Computed values

DFT-PBEsol predicts that a neutral missing Pb atom in ZrRu2PbO6 [No. 146] (40-atom supercell) has an electronic density of states near the Fermi level (within about 0.4 eV) of 0.655 states/eV per atom, a degree of spin polarisation around EF of -12.81 %, a net μ_spin per cell of 4.621 μB and a maximum local spin moment of 0.557 μB.
DFT-r2SCAN gives a neutral missing N atom (site 2 of 2) in Ti8CN4 [No. 166] (26-atom supercell) a mean outward displacement of first-shell atoms from the defect site of 0.046 Å and a maximum host-atom displacement Δr_max of 0.073 Å.
r2SCAN+rVV10+SOC gives Ga-site Hg in Ga6PdPtBa2 [No. 166] (1-in-18 replacement) an electronic density of states near the Fermi level (within about 0.4 eV) of 0.292 states/eV per atom.
In experiments on ZrPbO3 (Pbam), the refractive index is 2.18 (at 589 nm, middle principal value). ωB97X predicts that ZrPbO3 [No. 167] (remark: doubtful: the step to a band edge, which was taken from another method's bands, may not hold here) has an optical absorption threshold at 10 per micron of 8.844 eV, a 589 nm reflectivity of 10.61 %, a real part of the complex refractive index at 589 nm of 1.966 and a real part of the complex refractive index at 193 nm of 2.187.
PBEsol+D3(BJ) gives the (110) surface of Ga2PSb [No. 122] (thickness t = 8.2 Å) an E_vac − E_VBM of 4.87 eV.
DFT-r2SCAN gives Ba2MgB2O6 [R-3m] a theoretical largest gap near EF of 5.606 eV and a theoretical HOMO-LUMO gap of 5.606 eV.
rMS-RPBEl predicts that Ag-site Au in AgW4 [No. 87] (1-in-5 replacement) (remark: doubtful: it includes the strain energy of another functional's geometry) has a substitution energy E_sub of -0.77 eV.
DFT (LDA) predicts that PbCl2F [I4/mmm] (remark: doubtful) has a mh* (harmonic average over directions) of 1.856 m₀.
MACE-MPA-0 (machine-learned potential) predicts that In2Hg4AuLiS8 [No. 6] has a Voigt–Reuss–Hill shear modulus of 12.79 GPa, an isotropic Young's modulus in the Voigt–Reuss–Hill (VRH) scheme of 33.62 GPa, a maximum zone-centre vibrational frequency of the computational cell of 328.0 cm⁻¹, a VRH Poisson's ratio of 0.314, a longitudinal sound velocity vl (polycrystalline) of 2.813 km/s and a transverse sound velocity vt of the polycrystalline aggregate of 1.465 km/s.
DFT-PBEsol predicts that Se substituting for As (site 3 of 4) in Ga6Al2As7Sb [Pmm2] (1 in 14) has a substitution energy E_sub of 0.36 eV.
DFT-HSE06 gives the (010) surface of HgTl2Se2 [No. 55] (thickness t = 17.1 Å) an EA of 3.77 eV.
DFT-r2SCAN predicts that the (110) surface of GaNiCoHf [No. 216] (thickness t = 8.5 Å) (remark: doubtful) has a degree of spin polarisation around EF of 8.22 %.
DFT-r2SCAN predicts that Ti-site Ta in PtFeTi2 [No. 123] (1-in-16 replacement) has a substitution energy E_sub of 0.66 eV.
DFT-r2SCAN predicts that neutral Cu on the Al site in AlInCu2SSe3 [No. 1] (40-atom supercell) (remark: doubtful: the moment doesn't fit the electron count, so bands are partly filled on this k-mesh) has a theoretical largest gap near EF of 0.683 eV and a theoretical HOMO-LUMO gap of 0.000 eV.
DFT-PBEsol gives InTlF3 [No. 12] a K0 of 28 GPa.
DFT-r2SCAN gives the (10-10) surface of Al6Ga2Co [No. 189] (thickness t = 11.8 Å) a work function Φ of 4.31 eV.
DFT-r2SCAN predicts that Mg2Mo3O8 [P63mc] (remark: doubtful: a label or description may not fit the structure that was computed) has a formation energy from the elements of -2.37 eV atom⁻¹.
DFT-r2SCAN gives In2Rh4VNb3 [No. 38] a density of 9.827 g/cm^3, a ⟨dNN⟩ of 2.684 Å, an a-axis lattice constant of 4.431 Å, a cell parameter along the b axis of 4.432 Å, a unit-cell parameter c of 16.70 Å and an average bond length from V to its 8 closest atoms of 2.710 Å.
PET-OMat-S (machine-learned potential) predicts that PdPtSb2 [P-3m1] has a volume of 21.3 A^3/atom.
DFT-r2SCAN predicts that the (001) surface of Ni5Co6Ir [No. 71] (thickness t = 15.7 Å) has a theoretical electronic band gap of 0.00 eV.
DFT-PBEsol predicts that a neutral missing Cd atom (site 2 of 6) in Cd6SSe4Te [No. 8] (36-atom cell, chemical potentials of the pure elements) has an E_f of 2.95 eV.
Measurements on unstrained TiO2 (anatase, I41/amd) find a band gap of 3.2 eV (bulk value). DFT-PBEsol gives anatase TiO2 (biaxially strained by -1% in the (001) plane) a theoretical largest gap near EF of 2.186 eV and a theoretical HOMO-LUMO gap of 2.186 eV.
BEEF-vdW gives a neutral missing Mo atom in MoWTa2N4 [No. 10] (32-atom cell, chemical potentials of the pure elements) (remark: doubtful: it includes the strain energy of another functional's geometry) an E_f of 0.17 eV.
r2SCAN+rVV10 predicts that neutral Au on the In site (10-fold site) in In7Ag4Au [No. 38] (24-atom cell, chemical potentials of the pure elements) (remark: doubtful: it includes the strain energy of another functional's geometry) has an E_f of 0.02 eV.